First-principles data

[HSE06+D3] SbPS in P1, triclinic: cell parameter a = 4.538 Å, cell length b = 6.012 Å, c = 6.722 Å, D_calc = 3.830 g/cc, mean NN distance = 2.240 Å, Sb–neighbour distance averaged over the 2 closest atoms = 2.514 Å
[r²SCAN] AlIn2BAs4 in Amm2, orthorhombic, substitutional Si impurity at the B site, site fraction 1/4: cell parameter a = 4.073 Å, cell length b = 8.019 Å, c = 11.52 Å, average distance from the dopant site to its 4 nearest neighbors = 2.507 Å, relative change in volume per atom = 2.252 %
[r²SCAN] ordered Si0.5Sn0.5 in R3m, rhombohedral: cell parameter a = 4.254 Å, c = 52.03 Å
[r²SCAN] LiBr in P42/mnm, tetragonal, substitutional S impurity at the Br site, site fraction 1/16: cell parameter a = 6.964 Å, c = 4.219 Å, average distance from the dopant site to its 4 nearest neighbors = 2.484 Å, relative change in volume per atom = -0.987 %
[PBEsol] Fe3Al in Fm-3m, Mg substituting for Al, 1 in 8: cell parameter a = 5.678 Å, average distance from the dopant site to its 8 nearest neighbors = 2.493 Å, relative change in volume per atom = 0.966 %
[PBEsol] AuNi4Tm in F-43m, cubic: cell parameter a = 6.843 Å; vs expt.: a = 6.967 Å (MgSnCu4 type, X-ray powder diffraction)
[r²SCAN] Cu3Ag in C2/m, monoclinic, substitutional Pd impurity at the Cu site (next to 4 Ag and 8 Cu), Pd doping level: 3.7%: cell parameter a = 8.688 Å, cell length b = 2.671 Å, c = 4.607 Å, average distance from the dopant site to its 12 nearest neighbors = 2.664 Å, relative change in volume per atom = 0.839 %
[r²SCAN] OsRb2F6 in Fm-3m, cubic: cell parameter a = 8.598 Å, D_calc = 4.966 g/cc, mean NN distance = 2.193 Å, min. internuclear distance = 1.949 Å